DFT results

Calculations on KAgCd (Imma) with anisotropic Eliashberg theory in PBEsol yield an anisotropic Eliashberg T$_c$ of 0.0 K.
Calculations on Ca$_3$Ag$_6$In$_5$ (Immm) with anisotropic Eliashberg theory in PBEsol yield an anisotropic Eliashberg T$_c$ of 0.6 K.
With anisotropic Eliashberg theory in PBEsol, we obtain for Zr2SiN (P63/mmc) an anisotropic Eliashberg T$_c$ of 3.4 K.
Calculations on Sn$_3$Se$_4$ (R$\bar{3}$m) with anisotropic Eliashberg theory in PBEsol yield an anisotropic Eliashberg T$_c$ of 1.5 K.
With anisotropic Eliashberg theory in PBEsol, we obtain for Ca$_3$Al$_4$Si$_6$ (P$\bar{3}$m1) an anisotropic Eliashberg T$_c$ of 0.6 K.
Calculations on LiNiBe$_4$ (F$\bar{4}$3m) with anisotropic Eliashberg theory in PBEsol yield an anisotropic Eliashberg T$_c$ of 3.0 K.
With anisotropic Eliashberg theory in PBEsol, we obtain for CaMg$_4$Ga$_2$ (P4$_2$/mnm) an anisotropic Eliashberg T$_c$ of 3.0 K.
With anisotropic Eliashberg theory in PBEsol, we obtain for ZrGe$_2$ (Cmcm) an anisotropic Eliashberg T$_c$ of 0.0 K. As measured, ZrGe2 (Cmcm) has a superconducting temperature of 0.3 K (oC12 (ZrSi2)).